- single Ru adatom on the Cu(100) surface alloy with 25 at.% Ti in the outermost layer: r²SCAN+rVV10 (remark: not checked against measurements; the adatom is metastable, as it's lower once it enters or rearranges the surface; the program warned about an electronic state; the added element's arrangement is assumed) hopping diffusion barrier in the easiest direction 1.211 eV
- a single Ru adatom on Ru(0001) under 3% of biaxial compression: RPBE (remark: not checked against measurements; functionals disagree on its spin) hopping diffusion barrier in the easiest direction 0.390 eV
- single Cu atom adsorbed on W(110) precovered with a (2×1) half monolayer of O in threefold hollows: r²SCAN+rVV10 (remark: this method missed its lab check on barriers) hopping diffusion barrier in the easiest direction 0.386 eV, hopping diffusion barrier in the second easiest direction 1.636 eV
- lone cobalt adatom on Co(10-10): RPBE (remark: the same calculation in r2SCAN+rVV10 missed its lab check on barriers) hopping diffusion barrier in the easiest direction 0.159 eV, hopping diffusion barrier in the second easiest direction 0.907 eV, barrier for exchange with a surface atom 1.026 eV
- one Cu atom adsorbed on two Nb monolayers grown pseudomorphically on Mo(110): GGA-PBEsol (remark: not checked against measurements; the added element's arrangement is assumed) hopping diffusion barrier in the easiest direction 0.257 eV
- a single Cr adatom on Ir(111): GGA-PBEsol (remark: the same calculation in r2SCAN+rVV10 missed its lab check on barriers) hopping diffusion barrier in the easiest direction 0.252 eV
- a single Ru adatom on Ta(110) under 3% of biaxial tension: r²SCAN+rVV10 (remark: not checked against measurements) hopping diffusion barrier in the easiest direction 0.721 eV